DFT results

| crystal | symmetry | system | functional | remark | dissolution energy of Ni with elemental bulk Ni and Si as reference states [eV] |
|---|---|---|---|---|---|
| IrSi | Pnma | substitutional nickel on the silicon site | PBEsol on r2SCAN geometries | not checked against measurements | 2.83 |